compound & symmetry & case & method & remark & result \\
\hline
LiZrPdAl & F$\bar{4}$3m, No. 216 & Be$_{Li}$, sublattice concentration 1/8 & r2SCAN meta-GGA & - & lattice parameter along the a axis 6.332 angstrom; ⟨d$_{NN}$⟩ (dopant site, 8-fold coordination) 2.686 angstrom; ΔV$_{atom}$/V$_{atom}$ -0.326 % \\
Na$_2$CrO$_4$ (disodium chromate) & I$\bar{4}$2m, No. 121 & (100) slab, t$_{film}$ = 11.0 Å & HSE12s & doubtful: it includes the strain energy of another functional's geometry & surface energy γ 0.28 J m⁻² \\
(001) Pt$_4$Cu$_5$ surface & I4/mmm, No. 139 & t$_{film}$ = 3.8 Å & HSE06 hybrid DFT & doubtful: it includes the strain energy of another functional's geometry & surface energy γ 1.78 J m⁻² \\
TiRuPtSn & Imm2, No. 44 & - & GGA-PBEsol & - & volume 15.6 A^3/atom \\
HfNb2Sn & P21/m & - & MACE-MPA-0 (machine-learned potential) & - & volume 20.3 A^3/atom \\
Sr$_2$Ti$_2$O$_5$ & P4/mmm, No. 123 & Va$_{Sr}$[0] (8-fold site), 36-atom cell, μ$_i$ = μ$_i$(pure element) & BEEF-vdW & doubtful: it includes the strain energy of another functional's geometry & defect formation enthalpy ΔH$_f$ 3.05 eV \\
La2AuCu2 & P4/mbm & Zn substituting for Cu, 1 in 12 & HSE06 hybrid DFT & doubtful: it includes the strain energy of another functional's geometry & substitution energy E$_{sub}$ 0.02 eV \\
(100) In$_3$Al$_2$P$_4$As surface & C2, No. 5 & t$_{film}$ = 18.2 Å & GGA-PBEsol & - & ionization potential 4.62 eV \\
CaMgIn & P-62m & (10-10) surface, 6.9 Å film & r2SCAN meta-GGA & - & average distance from each atom to its closest neighbor 3.021 angstrom; extent of the slab's atomic coordinates along the surface normal 5.387 angstrom; shortest interatomic distance d$_{min}$ 2.926 angstrom \\
NpIr$_2$ & Fd$\bar{3}$m, No. 227 & Sr$_{Np}$, sublattice concentration 1/8 & r2SCAN meta-GGA & - & density of electronic states g(E) within roughly 0.4 eV on either side of the Fermi level 1.014 states/eV per atom; spin polarization ratio near the Fermi energy 44.59 %; net spin magnetisation per cell 25.14 μB; maximum spin magnetic moment on a single atom 3.580 μB \\
AsS (arsenic monosulfide) & P2$_1$2$_1$2$_1$, No. 19 & As$_{i}$[0], 32 atoms per supercell & HISS & - & calculated occupied-unoccupied gap 1.349 eV; net spin magnetisation per cell 1 μB; maximum spin magnetic moment on a single atom 0.331 μB \\
Ca$_3$MoO$_6$ & R$\bar{3}$, No. 148 & - & GGA-PBEsol & - & enthalpy of formation -2.83 eV atom⁻¹ \\
TiV$_2$Mo & - & (110) surface slab, ~9 Å thick, outermost Ti replaced by Zr & GGA-PBEsol & - & work function Φ 4.25 eV \\
(100) Ti$_2$CoIn surface & C2/m, No. 12 & t$_{film}$ = 6.2 Å & HSEsol & - & density of electronic states g(E) within roughly 0.2 eV on either side of the Fermi level 0.419 states/eV per atom \\
Sc$_3$NiAu$_2$ & P4/mmm, No. 123 & Pt$_{Ni}$, sublattice concentration 1/4 & GGA-PBEsol & - & substitution energy E$_{sub}$ -1.52 eV \\
Ag2GeSeTe2 & Cmc21 & - & PET-OMAD-S (machine-learned potential) & - & enthalpy of formation -0.04 eV atom⁻¹ \\